[r²SCAN] Ni substituting for Si at the Σ5 (310)[001] symmetric tilt grain boundary in fluorite NiSi2, most stable site, one antisite atom per 0.92 nm²: r_min(Ni-Si), measured from the antisite atom = 2.23 Å, distance from the Ni antisite atom to the nearest other Ni atom = 2.43 Å, QTAIM charge of the Ni antisite atom = -0.25 e, Voronoi volume of the Ni antisite = 13.6 Å³